Calculated properties

a-InGaZnO4 obtained at a quenching rate of 3 K ps⁻¹, In atom (bonded to 5 O and 1 H; to 6 O without the defect; 1.97 Å from the defect) at an O vacancy holding one H (charge +1; as H on metal; the missing O was bonded to 2 In and 1 Zn; nearest metals Zn at 2.1 Å, In at 2.1 Å, In at 2.1 Å, Ga at 3.0 Å and Zn at 3.5 Å) by LAK on r2SCAN geometries (remark: such values missed their lab check, which had only other elements; a learned potential made the glass; the sign means little, as η is near 1) -> ¹¹⁵In C_Q -196 MHz